Calculated properties

Compound; Symmetry; Case; Theory; Remark; Result
SiO2/4H-SiC(11-20) interface with one nearby Si atom replaced by C; -; 4H-SiC side of interface 1, depth 6.8 Å, site with 4 C neighbors; HSE06; "one site in one model; shallow levels aren't counted"; lowest-energy charge state throughout the 4H-SiC gap 0.00 e
HfO2; Pca21; Sr on Hf's site, net spin 2 μB at charge +2 and 1 μB at charge +1, in a metastable form at charge +1; DD-r²SCAN; "the same atoms are lower as another defect; such values missed their lab check"; "effective harmonic phonon energy of the q = +2 potential energy curve in the +2/+1 configuration coordinate diagram 28 meV; reorganization energy in charge state +1, from the optimized geometry of charge state +2 1.45 eV; electron–phonon coupling strength (Huang–Rhys factor) in charge state +1, from the geometry of charge state +2 43; effective harmonic phonon energy of the q = +1 potential energy curve in the +2/+1 configuration coordinate diagram 30 meV; photoluminescence linewidth at 0 K for recombination of a conduction-band electron with the defect in charge state +2 0.57 eV"
monoclinic ZrO2; P21/c; Ni on Zr's site, charge +1, spin 1/2, about C1 symmetry, nucleus: Zr with 7 O at 2.04 to 2.26 Å, 4.23 Å from the atom with the most spin; DD-PBE0 on HSE06 geometries; a lower, rearranged state exists; spin-up minus spin-down electron count in the atom's Voronoi cell 0.000 electrons
the reaction Al(Me-amd)(C2H5)2* → Al(Me-amd)(C2H5)* + C2H5* on Al-terminated Ni2Al3(10-11); -; Me-amd: N,N'-dimethylacetamidinate; RPBE//rev-vdW-DF2; further bonds break past the saddle; "forward activation barrier from the adsorbed reactant 0.67 eV; transition-state level on the energy profile, with the gas-phase reactant as zero 0.27 eV"
Si0.5Ge0.5(100) with Si–Ge dimers carrying OH on Si and H on Ge, on alternate sides of the row; -; etch step (*GeH)(*Si)2Si(OH) + H2O(g) → (*GeH)(*Si)Si(OH)2 + *SiH (H2O breaking the Si-Si back bond), site Si initially bonded to O (1.66 Å), Si (2.35 Å), Si (2.37 Å) and Ge (2.47 Å), 1.22 nm² cell; ωB97M-V//r²SCAN+rVV10; "r2SCAN+rVV10 missed its lab check on barriers; one random arrangement of the alloy"; "intrinsic barrier from the adsorbed state 1.70 eV; apparent activation barrier relative to the separated reactants 1.08 eV; backward reaction barrier 1.74 eV"
4H-silicon carbide; -; Al_Si-C_i complex, 4H, q = -1, Si site (4 × C at 1.88–1.89 Å) + C site (4 × Si at 1.88–1.90 Å); r²SCAN; -; "net Bader charge of one carbon atom located 1.1 Å from the centre of the defect -1.42 e; net Bader charge of one carbon atom located 1.4 Å from the centre of the defect -1.54 e; net Bader charge of one carbon atom located 2.2 Å from the centre of the defect -2.74 e; net Bader charge of one silicon atom located 2.4 Å from the centre of the defect 2.79 e; net Bader charge of one silicon atom located 2.5 Å from the centre of the defect 2.74 e; net Bader charge of one carbon atom located 2.5 Å from the centre of the defect -2.79 e"
CuAu-I ordered GaInAs2; P-4m2; Si_Ga-Zn_Ga complex, ordered model with (001) planes alternately In and Ga (mostly random in practice), defect charge 0, symmetry Cs; HSE06 at r²SCAN's lattice; -; mean Si–As distance over 4 neighbors of the defect Si atom in a 64-site cell with one k-point 2.404 Å
amorphous In-Ga-Zn-O (In:Ga:Zn = 2:1:3); -; 12 Ga atoms, undefected host, quenched structure no. 4; r²SCAN; "not checked against measurements; a learned potential made the glass"; "SD over atoms of the Ga 1s chemical shift (initial state) 0.19 eV; minimum initial-state Ga 1s binding energy shift relative to the mean -0.47 eV; ΔBE_max(Ga 1s) (initial-state approximation, referenced to the site average) 0.26 eV"
a bilayer of PtSSe (S-Pt-Se from the bottom) in AbC BaC stacking; -; sites lettered from the bottom, anions in capitals; optB86b-vdW; "not checked against measurements; sensitive to the choice of valence shells"; "relative energy ΔE (reference: AbC AcB stacking) -11.41 meV per unit cell; interlayer gap Δz between the interfacial atomic planes 2.778 Å"
the aqueous cleavage of the Ta-O bond of TaO(OH)2-OTaO(OH)2 (a cluster model of Ta2O5) by HF2⁻; -; 3 further explicit waters, etchant at 1 mol/L, a path on which the metal first binds the new group; r²SCAN-D4/SMD//B3LYP-D4; "this method missed its lab check; the metal has fewer neighbors than in many solids, so may react far more easily than its film; the metal may hold too few waters; ωB97M-V's barriers on metals are below measured ones; forms with a further bridge, which can be much lower, were left out"; "free energy of activation ΔG_act (25 °C, max. rise from reactants or any prior minimum) 60.8 kJ/mol; log₁₀(k_TST/s⁻¹) per bond (25 °C, [etchant] = 1 M) 2.1"
zinc-blende GaP; F-43m; S on P's site next to a vacancy of Ga, charge -1, spin 1/2, about Cs symmetry, nucleus: Ga with 4 P at 2.34 to 2.38 Å, 2.34 Å from the atom with the most spin, mean of 2 alike; r²SCAN on HSE06 geometries; "the isotropic part lacks core polarization; in a test radical the isotropic part was over 25% off the all-electron value"; "isotropic hyperfine parameter a(⁶⁹Ga) -34.3 MHz; axial hyperfine coupling constant b of ⁶⁹Ga (with A∥ = a + 2b) 0.91 MHz"
N/Ti5Si3(0001) adlayer system with atomic N on the mixed Si/Ti termination; -; cell cross-section 1.44 nm^2; r²SCAN+rVV10//rev-vdW-DF2; "not checked against measurements; the surface itself rearranges; run without spin, with rev-vdW-DF2's change with spin added"; "E_form per adsorbate (mean, 8.3 nm⁻², N2(g) reference) -2.22 eV; E_form per adsorbate (mean, 18.8 nm⁻², N2(g) reference) -1.63 eV"
β-silicon nitride; -; Si_N-Ti_Si complex, charge +1, on the N site with 3 Si at 1.73 Å, atom: N with 2 Si at 1.71 Å and 1 Ti at 1.86 Å, 1.9 Å from the defect; r²SCAN ΔSCF; such values missed their lab check; "nitrogen 1s core-electron binding energy minus its value at the same site in the defect-free lattice -0.14 eV; ΔEB(N 1s) relative to the perfect-crystal N site average -0.04 eV; initial-state contribution to the N 1s core-level shift relative to the same site in the perfect crystal 0.29 eV; ΔEB(N 1s) due to final-state effects (vs. the same site in the pristine host) -0.43 eV"
Si(110) surface with all other sites capped by H; -; "band of the symmetric Ge-Cl stretch of Cl bonded to Ge (mixed with the Ge-Si stretch of Si bonded to Ge and three Si; motion of the slab's own bonds; one mode per cell) at the reacting site after the step GeCl4(g) → GeCl3* + Cl* (at two bonded surface atoms (bare Si and bare Si)), supercell cross-section 1.3 nm²"; PBEsol; "not checked against measurements; the product may have lower forms; less sure, as it couples to atoms that were held; rough, from few k-points"; infrared band strength per cell, summed over the two in-plane axes 79 km/mol
cubic AuAl2 (purple plague); Fm-3m; free-standing 0.48 nm diameter [100] nanowire, 6-atom Al4Au2 repeat unit, axial transport at 300 K; PBEsol on rescaled r²SCAN geometries; not checked against measurements; "conductance in the ballistic limit (Fermi energy shifted by -0.2 eV) 1.95 G₀; conductance in the ballistic limit (Fermi energy shifted by -0.1 eV) 2.07 G₀; conductance in the ballistic limit (Fermi energy shifted by +0.1 eV) 2.62 G₀; conductance in the ballistic limit (Fermi energy shifted by +0.2 eV) 3.00 G₀"
cubic W (tungsten); Pm-3n; vacancy-assisted vanadium migration, replacing tungsten, with a tungsten-site vacancy as its partner; r²SCAN; -; "QTAIM charge of V in the ground-state configuration 0.91 e; magnetic moment of V in the lowest-energy state 0 Bohr magnetons; relaxation volume Ω_rel of the lowest-energy state -8.9 Å³; nearest vanadium-tungsten separation in the lowest-energy state 2.47 Å"
adsorbed CHC(CF3)O on Ir(100); -; -; rev-vdW-DF2; -; "total net Bader charge summed over the adsorbate atoms -0.71 e; adsorption-induced work function shift Δφ for a surface area of 1.19 nm² per adsorbate 0.03 eV; highest harmonic wavenumber of the adsorbate 3042 1/cm"
Ru; P63/mmc; dissolved Sc; r²SCAN; this method missed its lab check on differences between solutes; equilibrium activation enthalpy of vacancy-assisted diffusion, with its most stable site as the zero of energy 4.70 eV
bond-breaking attack by aqueous H2O2, whose O–O bond stays intact, on the Al–O bond of the Al-silicate model cluster Al(OH)2(H2O)–OSi(OH)3; -; 3 additional explicit water molecules, 1 M etchant, pathway in which the metal first binds the incoming group; LC-ωPBE-D3(BJ)/SMD//B3LYP-D4; "this method missed its lab check; includes the metal's uptake of water; the metal may hold too few waters; forms with a further bridge, which can be much lower, were left out"; ΔG‡ for H transfer via TS3 measured from the separated reactants at 25 °C 35.3 kJ/mol
SiO2(101) surface (α-cristobalite) bearing 4.9 OH/nm² as single silanols; -; "reaction O-Zr(NMe2)3* + O3 → O-Zr(NMe2)2(NMeCH2-OOOH)* (oxidant's insertion; following O-H* + Zr(NMe2)4 → O-Zr(NMe2)3* + HNMe2; the grafted Zr is bonded to one O and one OH of the surface), periodic surface cell, 1.63 nm²"; r²SCAN+rVV10; "an electron probably moves on adsorption; its electronic state is in doubt; other bonds change too; the starting surface has a lower form; the surface has already gained unpaired spins"; zero-point correction to Ea from the adsorbed state -0.15 eV
YF3 (010) with one YF3 unit added; -; reaction Y(hfac)* + F* + Hhfac(g) → Y(hfac)2* + HF(g) at the added Y atom (originally bonded to 6 F), 1.66 nm^2 surface supercell; r²SCAN+rVV10; not checked against measurements; ΔE_uptake of the ligand -0.24 eV
bare TiN(100); -; one impact of a neutral 5 eV O atom, incident along the normal, on a line that passes 1.08 Å from N at the top and 1.12 Å from Ti 0.2 Å below the top, slab at 0 K, depths below the host's highest atom, negative above it; r²SCAN molecular dynamics; "the total energy wasn't well conserved; one trajectory, not a mean"; "potential energy gain after 1.1 fs -0.43 eV; potential energy gain after 8.7 fs -1.62 eV; potential energy gain after 15.5 fs -3.35 eV; potential energy gain after 23.1 fs 1.04 eV; potential energy gain after 24.1 fs 1.75 eV; potential energy gain after 34.8 fs -1.71 eV"
RuH(PF3)4(a) → Ru(PF3)4(a) + H(a) on RuAl(110)-Al/Ru; -; -; RPBE//rev-vdW-DF2; this method puts whole depositions too far uphill; ΔEr (each adsorbed species calculated separately) -0.47 eV
SiH3Cl* → SiH3* + Cl* on the Ni-terminated (100) surface of δ-Ni2Si (b < a < c setting) with 2.9 PF3/nm² preadsorbed; -; cell cross-section 1.05 nm^2; harmonic transition-state theory on rev-vdW-DF2; "this method missed its lab check on clean surfaces' barriers; the barrier may be too high, as the path starts above the reactants' lowest state; the layer rearranges into a higher form than its reference, and a lower one may exist"; log10 of the reactive sticking coefficient at 300 °C, neglecting site blocking by the layer 0.0